- ordered Na<sub>0.5</sub>Li<sub>0.5</sub>S (P-6m2): TPSS energy of formation -0.8 eV per atom
- Ti<sub>2</sub>TaZrN<sub>4</sub> (I4/mmm): DFT-LDA (remark: doubtful: it includes the strain energy of another functional's geometry) energy of formation -1.9 eV per atom